Computed values

## VPbLiO4 in P21/m
r²SCAN+rVV10 results
in-plane m_e*: 2.1 m₀
density of states effective mass for electrons: 2.8 m₀
conduction band effective density of states N_c at 300 K: 1.2e+20 cm^-3
gap to the next-higher conduction band: 0.09 eV
hole eff. mass: 3.3 m₀
in-plane effective mass of holes: 4.5 m₀

## Er2Te5O13 in P-1
r²SCAN+rVV10 results
in-plane m_e*: 1.5 m₀
density of states effective mass for electrons: 1.3 m₀
conduction band effective density of states N_c at 300 K: 3.6e+19 cm^-3
gap to the next-higher conduction band: 0.18 eV
hole eff. mass: 2.4 m₀
in-plane effective mass of holes: 3.0 m₀

## MnSb2N4H8S4 in C2/c
r²SCAN+rVV10 results
in-plane m_e*: 0.97 m₀
density of states effective mass for electrons: 1.5 m₀
conduction band effective density of states N_c at 300 K: 4.8e+19 cm^-3
energy difference from the first conduction band to the next with the same spin: 0.95 eV
hole eff. mass: 8.9 m₀
in-plane effective mass of holes: 6.6 m₀

## SnBiNaS3 in P21/m
r²SCAN+rVV10 results
in-plane m_e*: 0.43 m₀
density of states effective mass for electrons: 0.88 m₀
conduction band effective density of states N_c at 300 K: 2.1e+19 cm^-3
gap to the next-higher conduction band: 0.64 eV
hole eff. mass: 1.0 m₀
in-plane effective mass of holes: 1.7 m₀

## C2H12ClNNa2O8P2 in P21/m
r²SCAN+rVV10 results
in-plane m_e*: 0.69 m₀
density of states effective mass for electrons: 0.72 m₀
conduction band effective density of states N_c at 300 K: 1.5e+19 cm^-3
gap to the next-higher conduction band: 0.78 eV
hole eff. mass: 21 m₀
in-plane effective mass of holes: 16 m₀

## CdHgAsBr in Pmma
r²SCAN+rVV10 results
in-plane m_e*: 0.16 m₀
density of states effective mass for electrons: 0.19 m₀
conduction band effective density of states N_c at 300 K: 2.1e+18 cm^-3
gap to the next-higher conduction band: 0.83 eV
hole eff. mass: 0.51 m₀
in-plane effective mass of holes: 0.35 m₀

## V6O5F19 in P1
r²SCAN+U+rVV10 results
in-plane m_e*: 6.3 m₀
density of states effective mass for electrons: 11 m₀
conduction band effective density of states N_c at 300 K: 9.6e+20 cm^-3
energy difference from the first conduction band to the next with the same spin: 0.03 eV
hole eff. mass: 19 m₀
in-plane effective mass of holes: 13 m₀

## KSnC2O4F in P21/c
r²SCAN+rVV10 results
in-plane m_e*: 2.8 m₀
density of states effective mass for electrons: 4.9 m₀
conduction band effective density of states N_c at 300 K: 2.7e+20 cm^-3
gap to the next-higher conduction band: 0.00 eV
hole eff. mass: 2.3 m₀
in-plane effective mass of holes: 1.5 m₀